La₆TeBr₈ (R3̄, #148) by r²SCAN+rVV10 → computed band gap 0.00 eV
MnIr₅ (Amm2, #38) by r²SCAN → computed band gap 0.00 eV
Ce₃Nd₄PmN₈ (R3̄m, #166) by HSE06 (remark: 4f levels left out) → computed band gap 0.00 eV
RbCo2F6 (C2/m) by HSE06 → computed band gap 0.56 eV
K₂Sb₄S₇ (C2/c, #15) by HSE06 → computed band gap 2.08 eV
RbCaUBr6 (P-31c) by r²SCAN+U → computed band gap 2.54 eV
Pb2PtF8 (C2/m) by r²SCAN → computed band gap 2.14 eV
TaAu3 (P-6m2) by r²SCAN → computed band gap 0.00 eV
Cs2KAmCl6 (Fm-3m) by HSE06 → computed band gap 3.10 eV
HgMn₄Br₈ (R3̄m, #166) by HSE06 → computed band gap 3.16 eV
Li₂Mo(PO₄)₂ (Cc, #9) by HSE06 → computed band gap 1.90 eV
Ag₃MnSc₃Se₈ (R3̄m, #166) by r²SCAN → computed band gap 0.00 eV
CaMg2BiP (P3m1) by r²SCAN+rVV10 → computed band gap 0.99 eV
K₂ErYTe₄ (P2/m, #10) by HSE06 (remark: 4f levels left out) → computed band gap 1.95 eV
K₄CePa₃N₈ (R3̄m, #166) by HSE06 → computed band gap 0.11 eV
Rh₄Pt₃Sn (C2/m, #12) by r²SCAN → computed band gap 0.00 eV
Ca3Y3Ge4 (Amm2) by r²SCAN → computed band gap 0.00 eV
CsRbSn₂Sb₂ (P3m1, #156) by HSE06 → computed band gap 0.63 eV
BiMnO4 (Cmcm) by HSE06 → computed band gap 2.29 eV
CaLa2Ni4Ga2 (C2/m) by r²SCAN → computed band gap 0.00 eV
Na₂Mn₃I₂Cl₆ (R3̄m, #166) by HSE06 → computed band gap 4.04 eV
ThPdBeSi₂ (I4̄m2, #119) by HSE06 → computed band gap 0.00 eV
CrTi3S6 (P-31c) by r²SCAN → computed band gap 0.00 eV
RbS₃ (P1̄, #2) by HSE06 → computed band gap 1.48 eV